DFT results

| compound | symmetry | case | theory | remark | result |
|---|---|---|---|---|---|
| orthorhombic ZrSi | #63 | random distribution of zirconium vacancies, defect-to-lattice-site ratio 6.2:100, corresponding to 12% of the zirconium positions | LDA on PBEsol geometries | - | density of states at the Fermi level 0.44 states/(eV atom) |
| N substituting for O, with extra H, close to the interface of amorphous Al₂O₃ with bixbyite-type In₂O₃(001) | - | 7.2 Å past interface 1 into the bixbyite In₂O₃ | TASK | one site in one model; the passivant doesn't stay bonded at the defect; an unsure charge correction; the same calculation in HSE06 missed its lab check | transition level above valence band of bixbyite In2O3 (+4/0) 0.47 eV |
| the gas-phase reaction AsMeCl2 → AsCl2 + Me | - | - | PBE0-D3(BJ) | - | bond dissociation enthalpy at 298 K 258.3 kJ/mol; reaction entropy at 298 K and 1 bar 157 J/(mol K) |
| gas-phase dissociative electron attachment e⁻ + V(O)Me → VO + CH3⁻ | - | - | B2GP-PLYP-D3(BJ)//ωB97X-D3(BJ) | not checked against measurements | thermochemical threshold energy at 0 K 2.29 eV |
| gas-phase dissociative electron attachment e⁻ + MeC≡CMe → CH3CC + CH3⁻ | - | parent molecule: 2-butyne | B2GP-PLYP-D3(BJ)//ωB97X-D3(BJ) | not checked against measurements | thermochemical threshold energy at 0 K 5.48 eV |
| a-Al₂O₃ slab with 7.2 surface OH per nm² | - | reaction [C2H5O]* + MoCl5 → Cl* + [C2H5O]MoCl4 at a full inhibitor layer of ethanol (bound by EtOH + OH* → C2H5O* + H2O; 5.4 per nm²), 1.11 nm² slab cell, gas phase at 10 Pa | transition-state theory on rev-vdW-DF2//r2SCAN+rVV10 | not checked against measurements; from a constrained structure, not a true saddle; in the adsorbed product the ligand only bridges to the surface; one patch of a glass that a learned potential made; the slab has a lower form; with estimated vibrations | log10 of the reverse rate constant in s⁻¹ (400 °C) 3.2 |
| pristine Ir(111) | - | surface Ir atom (bonded to 9 Ir, and to Ti of the adsorbate; level with the adsorbate-free surface's top heavy atom) beside intact adsorbed TiF4, coverage 0.98 × 10¹⁴ cm⁻² | RPBE ΔSCF on r2SCAN+rVV10 geometries | its lab check passed, but had no case like this | core-level Ir 4f7/2 binding energy (from the Fermi level, calibrated to one measured line) 60.39 eV; core-level Ir 4f7/2 binding-energy shift (relative to the substrate's own line) -0.42 eV |
| nitrogen on the oxygen site with added fluorine near the interface of a-Al₂O₃ on a-InGaZnO₄ | - | 0.2 Å into the a-InGaZnO₄ from interface 1 | DFT (r2SCAN) | one site in one model; includes a wider rearrangement of the stack; its depth differs with its charge; not checked against measurements | binding energy (positive if bound) relative to a free F atom (charge +4 before and after) 5.59 eV; binding energy (positive if bound) relative to a free F atom (charge +3 before and after) 4.46 eV; binding energy (positive if bound) relative to a free F atom (Fermi level at the VBM of amorphous InGaZnO4) 5.59 eV; binding energy (positive if bound) relative to a free F atom (Fermi level at mid-gap of amorphous InGaZnO4) 5.59 eV; binding energy (positive if bound) relative to a free F atom (Fermi level at the CBM of amorphous InGaZnO4) 3.86 eV |
| 4H-SiC | #186 | complex of a N interstitial defect and As substituting for Si, 4H polytype, charge +1, spin 1/2, on the quasi-cubic site of Si, about C1 symmetry, nucleus: Si with 1 N at 1.72 Å and 3 C at 1.84 to 1.91 Å, 2.52 Å from the atom with the most spin, mean of 2 alike | r2SCAN on HSE06 geometries | - | net spin on the atom (in its Voronoi cell) 0.024 electrons |
| a-SiO₂ slab with 4.1 surface OH per nm² | - | reaction [C4H12NSi]* + Ru(cymene)(chd) → [C4H12NSi]Ru(cymene)* + chd (Ru(cymene)(chd) = (1,3-cyclohexadiene)(p-cymene)ruthenium) at a full inhibitor layer of bis(dimethylamino)dimethylsilane (bound by SiMe2(NMe2)2 + H* → SiC4H12N* + C2H7N; 2.1 per nm²), 1.45 nm² slab cell, gas phase at 10 Pa | transition-state theory on ωB97M-V//r2SCAN+rVV10 | not checked against measurements; no saddle was found; one patch of a glass that a learned potential made; the products lie above the transition state; the slab has a lower form; with estimated vibrations | log10 of the reaction probability per collision (250 °C) -28.8 |
| mono-H-terminated Si(100)-(2×1) (one H bonded to each dimer atom) | - | etch step (*Si)2(*SiH)SiH + HBr(g) → (*Si)2(*SiH)SiBr + H2(g) (HBr replacing H), 1.18 nm² surface cell | r2SCAN+rVV10 | - | zero-point correction to the activation barrier (from the adsorbed state) -0.02 eV; zero-point correction to the transition-state energy (relative to the separated reactants) 0.01 eV; zero-point correction to the adsorption energy before reaction 0.02 eV; zero-point correction to the reaction energy (from the separated reactants to the separated products) -0.07 eV |
| V_N near the Si₂N₂O/Si(001) interface | - | at a depth of 2.6 Å in amorphous Si₂N₂O from interface 2, 3-fold coordinated by Si | hybrid DFT (HSE06) | one site in one model; the defect moves or rebonds away from this site | net spin moment (charge state -1) 0.00 μB; shortest distance across the vacancy, Si-Si (charge state -1) 3.14 Å |